crystal; space group; case; functional; result
tetragonal Al2Pd5Y; I4/mmm, No. 139; -; rev-vdW-DF2; density of states N(E) averaged over approximately E_F ± 0.2 eV 0.265 states/eV per atom
HfTaVSi6; P2; Sc substituting for Ta, 1 in 4; HSE06; ΔE_sub 0.88 eV